{"formula": "(100)-(2×1) Si₀.₅Ge₀.₅ with a single H on each dimer atom, after trading 1.6 H per nm² for I", "case": "surface unit cell of 1.23 nm²", "xc": "r2SCAN+rVV10", "remark": "one random arrangement of the alloy", "mean Bader charge per added iodine atom bonded to 1 Ge [e]": -0.36, "mean bonded I-Ge interatomic distance, added I attached to 1 Ge [Å]": 2.554}
{"formula": "initially bare NiSi(010), in the setting Pnma, whose b is the shortest axis, after adsorbing 0.9 Cl per nm²", "case": "1.13 nm² cell", "xc": "r2SCAN+rVV10", "remark": "the starting surface has a lower form", "mean Bader charge per added chlorine atom bonded to 1 Si [e]": -0.78, "mean bonded Cl-Si interatomic distance, added Cl attached to 1 Si [Å]": 2.090}